DFT results

crystal & system & theory & remark & O 1s core-level shift (CLS) from the mean O binding energy in the pristine film [eV] \\
\hline
a-InGaZnO4 (low density, 5.24 g/cc) & O atom (neighbours Ga at 1.84 Å (which has 4 O), In at 2.11 Å (5 O), In at 2.12 Å (4 O); 2.98 Å from the defect) at an O vacancy (charge +2; the missing O was bonded to 2 In and 2 Zn; nearest metals Zn at 2.3 Å, In at 2.5 Å, Zn at 3.1 Å, Ga at 3.3 Å and In at 3.3 Å) & LAK ΔSCF on r2SCAN geometries & not checked against measurements; a learned potential made the glass; without the cell's charged background, about 0.2 eV higher per unit of positive charge & 0.78 \\